We ran LDA on IrPt3Si8 (Pm-3m, #221) and found that its V/N is 15.4 Å³ per atom. We ran PBEsol on K4AuBr2Cl (P2/m) and found that its V/N is 34.3 Å³ per atom.